DFT results

We ran a thermal average over PBEsol's bands (fitted to HSE06's) on K3Ag3As2 in No. 166 and found that its electron effective mass for conductivity calculations is 0.29 mₑ.
When Cu2InBS4 in No. 82 is calculated with a thermal average over PBEsol's bands (fitted to HSE06's), the electron effective mass for conductivity calculations is 0.26 mₑ.
When K2CuP in No. 63 is calculated with a thermal average over PBEsol's bands (fitted to HSE06's), the electron effective mass for conductivity calculations is 0.44 mₑ.
We ran a thermal average over PBEsol's bands (fitted to HSE06's, with spin-orbit coupling) on ZnBeTe2 in No. 115 and found that its electron effective mass for conductivity calculations is 0.34 mₑ.